First-principles data

## Ta_Sc in Al3Sc(111) (Al/Sc-terminated, site depth 2.6 Å)
rev-vdW-DF2 results
remark: this method missed its lab check on pure metals
substitution energy (Ta taken from solid Ta, Sc returned to solid Sc): 0.80 eV
segregation energy (from the like site 4.9 Å deep, negative if this site is favored): -0.17 eV

## single Ag dopant replacing a host atom 1.9 Å under the Pd(100) surface
rev-vdW-DF2 results
remark: this method missed its lab check on pure metals
substitution energy (Ag taken from solid Ag, Pd returned to solid Pd): -0.04 eV
segregation energy (from the like site 3.9 Å deep, negative if this site is favored): -0.03 eV